[r2SCAN+rVV10 with HSE06 band edges] cubic Si(111)/monoclinic Sc2Si2O7(010), lattice match 3: valence band offset of Si with respect to Sc2Si2O7 = 4.32 eV, conduction band offset of Si with respect to Sc2Si2O7 = -0.948 eV
[r2SCAN+rVV10 with HSE06 band edges] cubic Sr3BiN(110)/trigonal Ho2O2Se(01-11) (remark: 4f levels left out): valence band offset of Sr3BiN with respect to Ho2O2Se = 2.63 eV, conduction band offset of Sr3BiN with respect to Ho2O2Se = 0.393 eV
[r2SCAN+rVV10 with HSE06 band edges] monoclinic As2Te3(100)/tetragonal ThOSe(001): valence band offset of As2Te3 with respect to ThOSe = 0.953 eV, conduction band offset of As2Te3 with respect to ThOSe = 0.307 eV
[r2SCAN+rVV10 with HSE06 band edges] tetragonal CaHI(001)/cubic Ge(100): valence band offset of CaHI with respect to Ge = -1.88 eV, conduction band offset of CaHI with respect to Ge = 1.36 eV
[r2SCAN+rVV10 with HSE06 band edges] orthorhombic SrZrO3(001)/tetragonal CuInSe2(110): valence band offset of SrZrO3 with respect to CuInSe2 = -2.55 eV, conduction band offset of SrZrO3 with respect to CuInSe2 = 2.01 eV
[r2SCAN+rVV10 with HSE06 band edges] Pca21 PtGeSe(010) on I-42d CuAlTe2(001): valence band offset of PtGeSe with respect to CuAlTe2 = -0.384 eV, conduction band offset of PtGeSe with respect to CuAlTe2 = -1.60 eV
[r2SCAN+rVV10 with HSE06 band edges] Cc Cu2SiS3(010) on Fm-3m Cs2TeCl6(110): valence band offset of Cu2SiS3 with respect to Cs2TeCl6 = 2.15 eV, conduction band offset of Cu2SiS3 with respect to Cs2TeCl6 = 1.46 eV
[r2SCAN+rVV10 with HSE06 band edges] orthorhombic BaPdS2(010)/hexagonal TlInS2(0001): valence band offset of BaPdS2 with respect to TlInS2 = -0.666 eV, conduction band offset of BaPdS2 with respect to TlInS2 = -0.247 eV
[r2SCAN+rVV10 with HSE06 band edges] rhombohedral BaTiF6(11-20)/orthorhombic InI(010): valence band offset of BaTiF6 with respect to InI = -5.86 eV, conduction band offset of BaTiF6 with respect to InI = -0.643 eV
[r2SCAN+rVV10 with HSE06 band edges] cubic Si(110)/tetragonal BaAu2O4(112): valence band offset of Si with respect to BaAu2O4 = 1.09 eV, conduction band offset of Si with respect to BaAu2O4 = -0.798 eV
[r2SCAN+rVV10 with HSE06 band edges] cubic CaS(100)/monoclinic Ba2ZnO3(001): valence band offset of CaS with respect to Ba2ZnO3 = 0.523 eV, conduction band offset of CaS with respect to Ba2ZnO3 = -0.551 eV
[r2SCAN+rVV10 with HSE06 band edges] monoclinic ScNbO4(010)/rhombohedral AlF3(01-12): valence band offset of ScNbO4 with respect to AlF3 = 3.03 eV, conduction band offset of ScNbO4 with respect to AlF3 = -2.58 eV
[r2SCAN+rVV10 with HSE06 band edges] orthorhombic CoAsS(120)/tetragonal CuInS2(101): valence band offset of CoAsS with respect to CuInS2 = -0.198 eV, conduction band offset of CoAsS with respect to CuInS2 = 0.398 eV
[r2SCAN+rVV10 with HSE06 band edges] orthorhombic AlInN2(010) [wurtzite (10-10)]/monoclinic SnNb2O6(100): valence band offset of AlInN2 with respect to SnNb2O6 = -0.538 eV, conduction band offset of AlInN2 with respect to SnNb2O6 = -0.504 eV
[r2SCAN+rVV10 with HSE06 band edges] tetragonal AlGaAs2(112) [zincblende (110)]/cubic BaSe(100): valence band offset of AlGaAs2 with respect to BaSe = 0.963 eV, conduction band offset of AlGaAs2 with respect to BaSe = 0.0456 eV
[r2SCAN+rVV10 with HSE06 band edges] cubic BaF2(111)/cubic Si(110), lattice match 2: valence band offset of BaF2 with respect to Si = -5.84 eV, conduction band offset of BaF2 with respect to Si = 1.88 eV
[r2SCAN+rVV10 with HSE06 band edges] Fm-3m SrS(100) on F-43m SiGe(110): valence band offset of SrS with respect to SiGe = -2.40 eV, conduction band offset of SrS with respect to SiGe = 0.00321 eV
[r2SCAN+rVV10 with HSE06 band edges] hexagonal AlN(10-10)/hexagonal ZnO(10-10): valence band offset of AlN with respect to ZnO = 0.128 eV, conduction band offset of AlN with respect to ZnO = 3.25 eV [experimental value: the interface of AlN with ZnO: valence band offset = 0.4 eV (in size, film, ZnO grown by plasma-enhanced MBE, XPS), conduction band offset = 3.29 eV (in size, XPS)]
[r2SCAN+rVV10 with HSE06 band edges] R-3m CaCN2(01-12) on Imma Ca3GeO(121), fit 2: valence band offset of CaCN2 with respect to Ca3GeO = -3.80 eV, conduction band offset of CaCN2 with respect to Ca3GeO = 0.445 eV
[r2SCAN+rVV10 with HSE06 band edges] Fm-3m K2SiF6(111) on Fm-3m NaCl(100): valence band offset of K2SiF6 with respect to NaCl = -2.39 eV, conduction band offset of K2SiF6 with respect to NaCl = 1.13 eV
[r2SCAN+rVV10 with HSE06 band edges] P63/mmc InSe(0001) on Pm-3m BaZrO3(100): valence band offset of InSe with respect to BaZrO3 = 0.629 eV, conduction band offset of InSe with respect to BaZrO3 = -2.93 eV
[r2SCAN+rVV10 with HSE06 band edges] Fd-3m Ge(110) on Pm-3m BaSnO3(100), fit 4: valence band offset of Ge with respect to BaSnO3 = 2.98 eV, conduction band offset of Ge with respect to BaSnO3 = 1.07 eV
[r2SCAN+rVV10 with HSE06 band edges] Fm-3m RbH(100) on P42/mnm MgF2(100): valence band offset of RbH with respect to MgF2 = 5.87 eV, conduction band offset of RbH with respect to MgF2 = 0.140 eV
[r2SCAN+rVV10 with HSE06 band edges] Cmc21 Ca3Ti2O7(100) on Fm-3m Li2Te(111): valence band offset of Ca3Ti2O7 with respect to Li2Te = -2.01 eV, conduction band offset of Ca3Ti2O7 with respect to Li2Te = -0.900 eV